Computed values

SnGeTe2 (P4/mmm) | revPBE0 (remark: doubtful: the cell and its end members may not have kept one structure) | energy of mixing from SnTe and GeTe in the Fm-3m structure 32.37 meV/atom